DFT results

PET-MAD-S 1.6 (machine-learned potential) gives Al1 Au2 Ga1 Y1 (space group P4/nmm, No. 129) ((001) biaxial strain, ε = -1.6%) a volume of 19 Å³/atom.
PBEsol predicts that Ta4N5 (space group I4/m) (-3% biaxial strain in the (100) plane) has a volume of 11 Å³/atom.
M05 predicts that Cd2 Pb1 Rb2 Se4 (space group C2/m, No. 12) has a calculated band gap of 2.9 eV.
PBEsol predicts that Cl1 H1 Li2 (space group R3̄m, No. 166) ((0001) biaxial strain, ε = +1%) has a mean electron effective mass of 0.46 m_e.